HISS predicts that chlorine substituting for oxygen in amorphous Ga2O3 (at an O site with original Ga–O bond lengths of 1.81, 1.87 and 1.92 Å, EF at the CBM, referenced to ½Cl2 and ½O2) (remark: a learned potential made the glass; not checked against measurements; one site in one model) has a formation energy (charge +1) of 5.36 eV and a formation energy (charge -1) of 4.60 eV.

RPBE on r2SCAN geometries gives vacancy-mediated Hf diffusion in TiSi2 [No. 70] (substituting for Ti, as a complex with a vacant Ti site, axes ordered a < b < c) (remark: the same calculation in r2SCAN missed its lab check; an upper bound) an activation energy of diffusion at a fixed vacancy concentration of 3.65 eV.

r2SCAN+rVV10 gives the reaction O-H* + hexyne → O-(hexyne·H)* (hexyne = 3-hexyne) on amorphous TiO2 with 4.1 OH per nm² (1.46 nm² cell) (remark: one patch of a glass that a learned potential made; the saddle may be that of another motion) a Bader charge of the reacting H atom at the transition state of 0.30 e.

transition-state theory on r2SCAN+rVV10 predicts that the reaction AlMe2(OiPr) → AlC4H10O* + CH3* (AlMe2(OiPr) = isopropoxodimethylaluminium) at a full inhibitor layer of aniline (bound by aniline → C6H6N* + ½ H2; 2.0 per nm²) on bare W(110) (1.48 nm² cell, gas at 10 Pa) (remark: not checked against measurements; a higher saddle may lie on the way; with estimated vibrations) has a Arrhenius activation energy of the reaction from the adsorbed state (250 °C) of 0.17 eV, a log10 of the prefactor of the reaction from the adsorbed state in s⁻¹ (250 °C) of 13.1, a log10 of the rate constant of the reaction from the adsorbed state in s⁻¹ (250 °C) of 11.4, a log10 of the reverse rate constant in s⁻¹ (250 °C) of 10.3 and a log10 of the forward rate per site in s⁻¹, ignoring the reverse reaction (250 °C) of 4.3.